First-principles data

compound & symmetry & functional & result & experiment \\
\hline
K2NaInAs2 & Ibam, No. 72 & HSEsol & calculated minimum direct band gap 1.35 eV; mass per unit volume 3.54 g/cm3; decomposition energy (negative if stable) 6 meV atom⁻¹ & K2NaInAs2 (orthorhombic): density = 3.461 g/cm³ (calculated from X-ray cell) \\
Ba4ZnFe4O11 & I-4 & r2SCAN+U & mass per unit volume 5.29 g/cm3 & - \\
tugarinovite (MoO2) & - & PBEsol & mass per unit volume 6.53 g/cm3; density of states at the Fermi level 0.18 per eV per atom & density = 6470 kg/m³ (298 K) \\
β-Cu2P2O7 & C2/m, No. 12 & vdW-DF3-opt2 & maximum magnetic moment on an individual atom 0.59 μ_B; magnetisation μ_0M 0.00 T; magnetic energy difference ΔE = E_other − E_FM (lowest-energy other order) -43 meV per magnetic atom & - \\
Ti3BN & Cmcm, No. 63 & r2SCAN & cell volume per atom 12 A^3/atom & - \\
ZrPtSn & F-43m, No. 216 & r2SCAN & net magnetic moment μ 0.0 Bohr magnetons per atom & - \\
MgZn2P2 & P4_2/nmc, No. 137 & r2SCAN, on the structure from HSEsol & high-frequency dielectric constant calculated with r2SCAN 8.89 & - \\
LiNi3B2 & Imma, No. 74 & r2SCAN & mass per unit volume 5.91 g/cm3; crystal binding energy relative to isolated atoms 4.95 eV atom⁻¹; density of states at the Fermi level 0.44 per eV per atom & - \\
Ce2AsO2 & P6_3/mmc, No. 194 & r2SCAN & net magnetic moment μ 0.0 Bohr magnetons per atom & - \\
MgVO3 & C2/m & r2SCAN+U & calculated minimum direct band gap 1.59 eV & - \\
SrCdSiS4 & Ama2, No. 40 & r2SCAN+rVV10 & mass per unit volume 3.57 g/cm3; crystal binding energy relative to isolated atoms 4.25 eV atom⁻¹ & SrCdSiS4 (orthorhombic): density = 3.559 g/cm³ (single crystal, calculated from X-ray cell) \\
Lu3RhO6 & R-3 & r2SCAN+rVV10 & cell volume per atom 13 A^3/atom & - \\